Calculated properties

According to r2SCAN, Sr2TlIO6 (space group R3) has a distance to the next valence band of 0.54 eV. According to r2SCAN, EuLiB3S6 (space group Cc) has a volume of 20.6 Å³ per atom. At the r2SCAN level, V3Sb4 (space group C2/m) shows an electrons per atom (filled shells, V 3d) of 4.0, a band centre from the Fermi level (filled shells, V 3d) of -1.81 eV, an electrons per atom (filled shells, Sb 5s) of 1.7, a band centre from the Fermi level (filled shells, Sb 5s) of -9.93 eV, an electrons per atom (filled shells, Sb 5p) of 3.5 and a band centre from the Fermi level (filled shells, Sb 5p) of -3.55 eV. According to r2SCAN, ScYLi2S4 (space group P2/m) has an energy above hull of 13 meV/atom, a cohesive energy of 4.95 eV/atom and a density of 2.99 g/cm³. According to r2SCAN+U+rVV10, VRbCs2Cl6 (space group Fm-3m) has a mean Bader charge (Cs) of 0.89 e, a mean Bader charge (Rb) of 0.84 e, a mean Bader charge (V) of 1.80 e and a mean Bader charge (Cl) of -0.74 e. At the r2SCAN level, ZnPtPdNi (space group I-4m2) shows a formation energy of -0.34 eV per atom. According to r2SCAN+rVV10, V2CrSe2S4 (space group Pc) has a nearest neighbours (V–S) of 2.35 Å and a nearest neighbours (Cr–Se) of 2.44 Å. At the r2SCAN+rVV10 level, La7Bi3N2 (space group I4/mmm) shows a colour CIELAB (L*) of 64, a colour CIELAB (a*) of -3, a colour CIELAB (b*) of -6 and a colour CIELAB (C*) of 7. At the r2SCAN level, Ag2Sr5 (space group C2/c) shows an elastic constant (C11) of 24.7 GPa, an elastic constant (C12) of 11.1 GPa, an elastic constant (C13) of 13.8 GPa, an elastic constant (C22) of 28.1 GPa, an elastic constant (C23) of 15.1 GPa and an elastic constant (C33) of 33.1 GPa. At the r2SCAN level, PtAg3Cl2F6 (space group C2/m) shows a mean Bader basin volume (Ag) of 18.5 Å³, a mean Bader basin volume (Pt) of 12.4 Å³, a mean Bader basin volume (Cl) of 25.3 Å³ and a mean Bader basin volume (F) of 13.4 Å³. At the r2SCAN+rVV10 level, La6SiSb2Te3 (space group C2/m) shows a field gradient Vzz (Si) of 0.38 ×10²¹ V/m², a field gradient's asymmetry (Si) of 0.01, a field gradient Vzz (Sb) of 1.76 ×10²¹ V/m², a field gradient's asymmetry (Sb) of 0.17, a quadrupole coupling size (Sb) of 23.2 MHz and a highest NQR line (Sb) of 6.90 MHz. According to r2SCAN, CeCN2Cl (space group P2_1/m) has a formation energy of -1.41 eV per atom.